## Sn3GeTe4 (R3m)
r²SCAN+rVV10 with the gap of HSE06, with independent particles results
extinction coefficient κ of the film at a wavelength of 193 nm: 1.90
real part of the film's complex refractive index at 193 nm: 1.06